Crystal; Case; Theory; Remark; Result
wurtzite GaN with 16.7% Y on the cation sublattice; unstressed, one Ga₄₀Y₈N₄₈ SQS, uniform polarity inversion across the flat-layer hexagonal state; HSE06 on r2SCAN+rVV10 geometries; not checked against measurements; switching barrier 360.6 meV per formula unit
polar orthorhombic (Pca21) ZrO2 with Al on 6.25% of the cation sites and compensating vacancies on 1.56% of the O sites; stress-free, one quasi-random Zr30Al2O63 cell, uniform polarization reversal with the polar and spacer layers swapping roles; PBEsol; not checked against measurements; "switching barrier 27.7 meV per formula unit; energy of the reversed state relative to the start, with the dopants left in place 23.4 meV per formula unit; spontaneous polarization (half the charge switched along c) 41.0 μC/cm²"
AlN (wurtzite), Hf content 6.25% of cation sites, compensating cation vacancies 2.08% of cation sites; zero stress, one Al₄₄Hf₃N₄₈ SQS supercell, best unconstrained minimum-energy path found for switching 48 f.u.; r2SCAN+rVV10; not checked against measurements; switching barrier 80.1 meV per formula unit
polar Pca2₁ phase of Hf₀.₅Zr₀.₅O₂ with 6.25 cat.% Ti; biaxially strained (+1%) (001) film, single Hf₁₅Zr₁₅Ti₂O₆₄ SQS, coherent polarization reversal, O-crossing path through Pbcm (cation planes traversed); LDA; not checked against measurements; "switching barrier 136.2 meV per formula unit; energy of the reversed state relative to the start, with the dopants left in place 0.2 meV per formula unit; spontaneous polarization (half the charge switched along c) 68.3 μC/cm²"
wurtzite-type ZnO; stress-free, uniform polarization reversal through the layered hexagonal structure; RPA@r2SCAN on r2SCAN+rVV10 geometries; not checked against measurements; switching barrier 106.7 meV per formula unit
magnesium- and niobium-codoped wurtzite GaN, with 16.7% and 8.33% of cation sites occupied, respectively; zero stress, one Ga₃₆Mg₈Nb₄N₄₈ SQS supercell, best unconstrained minimum-energy path found for switching 48 f.u.; LDA; not checked against measurements; switching barrier 100.1 meV per formula unit
Al-substituted polar orthorhombic ZrO₂ with Al on 6.25% of cation sites and 1.56% of the O sites vacant to compensate it; biaxially strained (+2%) (111) film, single Zr₃₀Al₂O₆₃ SQS, coherent polarization reversal, O-crossing path through Pbcm (cation planes traversed); r2SCAN+rVV10; "not checked against measurements; the polar phase is strongly distorted"; "switching barrier 154.0 meV per formula unit; energy of the reversed state relative to the start, with the dopants left in place 13.7 meV per formula unit; spontaneous polarization (half the charge switched along c) 80.4 μC/cm²; spontaneous polarization (normal to the film) 45.7 μC/cm²"
polar orthorhombic ZrO₂ whose cation sites are 6.25% Y and 3.12% Ti, with 1.56% of the O sites vacant to compensate; unstressed, a single quasi-random Zr₂₉Y₂TiO₆₃ supercell, uniform P reversal in which polar and spacer layers trade places; PBEsol; not checked against measurements; "switching barrier 21.4 meV per formula unit; energy of the reversed state relative to the start, with the dopants left in place 9.1 meV per formula unit; spontaneous polarization (half the charge switched along c) 48.0 μC/cm²"
polar Pca2₁ phase of Hf₀.₅Zr₀.₅O₂ with 6.25 cat.% Ce; zero stress, one Hf₁₅Zr₁₅Ce₂O₆₄ SQS supercell, best unconstrained minimum-energy path found for switching 32 f.u.; HSE06 on r2SCAN+rVV10 geometries; "not checked against measurements; its saddle is one of uniform reversal"; switching barrier 47.3 meV per formula unit
wurtzite Al0.75Sc0.25N with B on 2.08% of the cation sites; stress-free, one quasi-random Al35Sc12BN48 cell, uniform polarization reversal through the layered hexagonal structure; r2SCAN+rVV10; not checked against measurements; "switching barrier 119.5 meV per formula unit; energy of the reversed state relative to the start, with the dopants left in place 0.9 meV per formula unit"
wurtzite GaN with 25% Y on the cation sublattice; unstressed, one Ga₃₆Y₁₂N₄₈ SQS, uniform polarity inversion across the flat-layer hexagonal state; r2SCAN+rVV10; not checked against measurements; "switching barrier 311.0 meV per formula unit; energy of the reversed state relative to the start, with the dopants left in place 9.7 meV per formula unit"
Sc-substituted polar orthorhombic ZrO₂ with Sc on 6.25% of cation sites and 1.56% of the O sites vacant to compensate it; (111) epitaxial film, +2% biaxial strain, alloy modeled by one Zr₃₀Sc₂O₆₃ SQS, polarization reversal of 32 formula units along the lowest path found without constraints; LDA; not checked against measurements; switching barrier 11.4 meV per formula unit
wurtzite AlN with Sc on 41.7% of the cation sites, with the dopants filling whole columns along c; stress-free, Al28Sc20N48 cell, uniform polarization reversal through the layered hexagonal structure; HSE06 on r2SCAN+rVV10 geometries; not checked against measurements; switching barrier 70.0 meV per formula unit
wurtzite GaN with Y on 33.3% of the cation sites; (0001) film at 0% biaxial strain, one quasi-random Ga32Y16N48 cell, lowest unconstrained path found for polarization reversal in 48 formula units; r²SCAN; not checked against measurements; switching barrier 45.6 meV per formula unit
polar orthorhombic (Pca21) HfO2 with Y on 6.25% of the cation sites, compensating vacancies on 1.56% of the O sites and uncompensated vacancies on 3.12% of the O sites; stress-free, one quasi-random Hf30Y2O61 cell, uniform polarization reversal through the tetragonal structure; HSE06 on r2SCAN+rVV10 geometries; "not checked against measurements; an electronic state is unsure"; switching barrier 68.6 meV per formula unit
Pca2₁ ZrO₂; (111)-oriented film under +3% epitaxial (biaxial) strain, coherent polarization switching through the tetragonal phase; HSE06 on r2SCAN+rVV10 geometries; "not checked against measurements; the tetragonal structure is no minimum here, so the path may pass by others"; switching barrier 12.8 meV per formula unit